Calculated properties

Fe$_{2}$IrO$_{6}$ in P4$_{2}$/mnm by r²SCAN+U → Fe-3d N(E$_{F}$) per eV per Fe atom 0.15, Ir-5d N(E$_{F}$) per eV per Ir atom 1.18, O-2p N(E$_{F}$) per eV per O atom 0.32
Ag$_{2}$SiTe$_{3}$ in Imm2 by r²SCAN+rVV10 → Ag-4d N(E$_{F}$) per eV per Ag atom 0.039, Si-3p N(E$_{F}$) per eV per Si atom 0.11, Te-5s N(E$_{F}$) per eV per Te atom 0.009, Te-5p N(E$_{F}$) per eV per Te atom 0.15